DFT results

| formula | system | method | remark | E_up − E_down per unit area [J m-2] |
|---|---|---|---|---|
| shorted metal-ferroelectric-metal structure of Pca2_1 Hf0.5Zr0.5O2(001) with Mo(110) as top and bottom electrodes | 8 cation planes thick, ordered alloy, bcc Mo strained to fit the film, abrupt single-domain model, polarization counted from cubic fluorite, with V in place of all the outermost cations and 1/2 O added for each outermost cation at its top interface | RPBE on r²SCAN+rVV10 geometries | not checked against measurements | -0.51 |